Computed values

clean NiAl(110) surface, reaction HfCl4 → HfCl3* + Cl*, slab cell with a surface area of 0.92 nm² | r2SCAN+rVV10 | Hf-Cl distance at the transition state (a bond that the reaction breaks): 3.21 Å | lower bound on the transition state's imaginary frequency: 52 cm-1 | zero-point correction to the transition-state energy (relative to the separated reactants): 0.00 eV